First-principles data

We ran DFT (PBEsol) on the band of the O-H stretch of weakly hydrogen-bonded OH bonded to Si (the higher in wavenumber of 2 such; 3 modes per cell) at the reacting site before the step O-H* + Si(nPr)(OMe)3 → O-Si(nPr)(OMe)2* + MeOH on hydroxylated (101) face of α-cristobalite SiO2 with 4.9 OH nm⁻² present as single silanols (1.6 nm² cell) (remark: not checked against measurements) and found that its IR intensity per cell with the field normal to the surface is 3.7 km/mol.